## interstitial H in amorphous In-W-Zn oxide (In:W:Zn = 3:1:2), charge -1, as a hydroxyl whose O is bonded to In at 2.13 Å, Zn at 2.14 Å, In at 2.24 Å, with the next O 1.54 Å from H
r²SCAN results
remark: a learned potential made the glass; this method's wavenumbers just missed their lab check
harmonic O-H stretching frequency: 2727 cm^-1
oxygen–hydrogen bond length: 1.014 angstrom
net atomic charge of H from Bader analysis: 0.62 e